Compound & Space group & Case & Functional & Volume [Å³ per atom] \\
\hline
YbRbSSe & R3m & - & r²SCAN & 28.5 \\
CdHgSSe & R3m & - & PET-OMat-S (machine-learned potential) & 28.4 \\
HfZrGeSiO$_8$ & P2 & 2:2 superlattice & PBE & 10.3 \\
MgSnSe2 & Pm & - & PBEsol & 27.5 \\
CoNi$_2$Cu & P3m1 & - & PBEsol & 10.6 \\
ordered In$_{0.5}$Ga$_{0.5}$N & I$\bar{4}$2d & - & PET-OMat-S (machine-learned potential) & 13.8 \\
ordered Mg$_{0.5}$Zn$_{0.5}$O & P$\bar{4}$m2 & 1:1 superlattice & PET-MAD-S 1.6 (machine-learned potential) & 11.8 \\
PdNiSeTe & P3m1 & - & SevenNet-0 (machine-learned potential) & 18.9 \\
GaAlSb2 & P3m1 & - & PET-OMat-S (machine-learned potential) & 30.2 \\
Mg2TlInH6 & P4/mmm & 2 + 2 superlattice & PBE & 13.0 \\
RuOs & P$\bar{6}$m2 & 1:1 superlattice & r²SCAN & 13.8 \\
GaAlAsP & Pc & 2:2 superlattice & PBEsol & 21.5 \\